{"formula": "amorphous InGaZnO₄ generated with a cooling rate of 3 K/ps", "case": "Zn atom (neighbours O at 1.95, 2.01, 2.06, 2.09 and 2.13 Å; nearest metal Ga at 2.97 Å; 4.4 Å from the defect) at interstitial H (charge 0; as H on metal; nearest metals Zn at 1.7 Å, Ga at 2.1 Å, Zn at 2.8 Å, Ga at 3.2 Å and In at 3.4 Å)", "xc": "HSE06 on r2SCAN geometries", "remark": "a learned potential made the glass; this form is never the stable one in HSE06", "local s spin magnetization inside the PAW sphere [electrons]": 0.000, "p-projected spin density integrated over the atomic PAW sphere [electrons]": 0.001, "local d spin magnetization in the PAW sphere [electrons]": 0.003}
{"formula": "a-GaZnO (Ga:Zn = 2:1)", "case": "O atom (neighbours Ga at 1.82 Å (which has 4 O), Ga at 1.86 Å (3 O), Zn at 2.00 Å (4 O); 2.72 Å from the defect) at an O vacancy (charge +1; the missing O was bonded to 2 Ga and 1 Zn; nearest metals Ga at 1.9 Å, Zn at 2.3 Å, Ga at 2.4 Å, Ga at 2.9 Å and Ga at 3.3 Å)", "xc": "HSE06 on r2SCAN geometries", "remark": "a learned potential made the glass; this form is never the stable one in HSE06", "local s spin magnetization inside the PAW sphere [electrons]": 0.009, "p-projected spin density integrated over the atomic PAW sphere [electrons]": 0.061}
{"formula": "a-GaZnO (Ga:Zn = 1:1)", "case": "Ga atom (neighbours O at 1.83, 1.84, 1.85 and 1.89 Å; nearest metal Zn at 3.00 Å; 3.2 Å from the defect) at interstitial H (charge 0; as H on metal; nearest metals Zn at 1.7 Å, Zn at 1.8 Å, Ga at 3.2 Å, Ga at 3.3 Å and Ga at 3.3 Å)", "xc": "HSE06 on r2SCAN geometries", "remark": "a learned potential made the glass; the structure isn't a minimum in HSE06; this form is never the stable one in HSE06", "local s spin magnetization inside the PAW sphere [electrons]": -0.001, "p-projected spin density integrated over the atomic PAW sphere [electrons]": -0.001, "local d spin magnetization in the PAW sphere [electrons]": 0.001}
{"formula": "amorphous mixed oxide of indium, gallium and zinc in the atomic proportions 2:1:1", "case": "In atom (neighbours O at 2.07, 2.11, 2.12, 2.18 and 2.19 Å; nearest metal In at 3.08 Å; 4.95 Å from the defect) at an O vacancy (charge +1; the missing O was bonded to 2 In and 2 Zn; nearest metals Zn at 2.2 Å, In at 2.2 Å, In at 2.3 Å, Zn at 2.5 Å and Zn at 3.5 Å)", "xc": "LAK on r2SCAN geometries", "remark": "a learned potential made the glass; it may ionize in a larger cell; this form is never the stable one in HSE06", "local s spin magnetization inside the PAW sphere [electrons]": 0.003, "p-projected spin density integrated over the atomic PAW sphere [electrons]": 0.001, "local d spin magnetization in the PAW sphere [electrons]": 0.000}